Simulation summary

r²SCAN gives Mn substituting for Sc at the coincidence interface of Al3Sc(111) with Ru(0001) (most stable site, one solute atom per 0.87 nm², matched at 3:13 surface cells, rotated by 16.1°, Ru strained by 2.7% and 2.7%) (remark: an idealized interface, with no sites tried inside the Ru) a minimum Mn-Al distance from the solute of 2.72 Å, a minimum Mn-Ru distance from the solute of 2.78 Å, a Bader charge of the manganese solute of 0.06 e, a Hirshfeld-projected local moment on the Mn impurity atom of 3.43 μB and an atomic volume of the Mn solute (Voronoi) of 15.2 Å³.